Within PBEsol ΔSCF on HSE06 geometries, an N atom (bonded to 1 Si at 1.76 Å and 3 Ga at 1.92 to 2.02 Å; 2.0 Å from the defect's centre; 0.9 Å into the GaN from the interface) at a Ga dangling bond (backed by three N) (charge 0; spin moment 1 μB; 0.6 Å into the GaN from the interface) in a stack of SiO$_{2}$/GaN(1$\bar{1}$00) interface (remark: atoms' shifts narrowly missed their lab check; one small model of the interface) is found to have an initial-state part of the N 1s shift (relative to the mean line inside the GaN without the defect) of -0.37 eV and a final-state (screening) part of the N 1s shift (relative to the mean line inside the GaN without the defect) of 0.29 eV.

An N atom (bonded to 2 C and Hf, and to Ta of the surface; N-C 1.47 Å, N-Hf 2.29 Å, N-surface Ta 2.30 Å; one of 2 alike) of intact adsorbed Hf(NMe2)4 on bare cubic TaN(100), distorted (coverage 0.65 per nm²) was studied in r2SCAN ΔSCF on r2SCAN+rVV10 geometries (remark: its lab check passed, but had no case like this; the thin slab distorts; the surface is metastable, as it has a lower form; the slab is probably too thin, so it may be 0.4 eV off), where its initial-state part of the N 1s shift (relative to the substrate's own line) equals -0.48 eV.

Within PBEsol ΔSCF on HSE06 geometries, an N atom (bonded to 1 H at 1.02 Å and 2 Si at 1.75 to 1.81 Å; 2.7 Å from the defect's centre; 2.2 Å into the amorphous Si3N4 from the interface at the N face (000-1) of Al0.25Ga0.75N) at an N vacancy (charge 0; spin moment 1 μB; 3.7 Å into the amorphous Si3N4 from the interface at the N face (000-1) of Al0.25Ga0.75N) in a stack of Si$_{3}$N$_{4}$/Al$_{0.25}$Ga$_{0.75}$N (polar faces) (remark: atoms' shifts narrowly missed their lab check; one small model of the interface; the carrier is trapped on other atoms nearby; includes this model's interface dipole) is found to have an initial-state part of the N 1s shift (relative to the mean line inside the Al0.25Ga0.75N without the defect) of -0.05 eV and a final-state (screening) part of the N 1s shift (relative to the mean line inside the Al0.25Ga0.75N without the defect) of 0.55 eV.

An N atom (bonded to 2 C and Sn, and to Ge of the surface; one of 2 alike) of intact adsorbed Sn(NMe2)4 on clean Ge(100)-p(2×2) surface with asymmetric dimers (coverage 0.78 × 10¹⁴ cm⁻²) was studied in r2SCAN ΔSCF on r2SCAN+rVV10 geometries (remark: not checked against measurements; at best metastable, as a reacted form is lower), where its initial-state part of the N 1s shift (relative to N bonded to 2 C and Sn in gaseous Sn(NMe2)4) equals 3.07 eV.

An N atom (bonded to 2 C, and to Ga of the surface) of intact adsorbed pyridine on clean In$_{0.5}$Ga$_{0.5}$As(110) surface (coverage 0.69 × 10¹⁴ cm⁻²) was studied in r2SCAN ΔSCF on r2SCAN+rVV10 geometries (remark: not checked against measurements; the alloy is an ordered stand-in), where its initial-state part of the N 1s shift (relative to N bonded to 2 C in gaseous pyridine) equals 2.59 eV.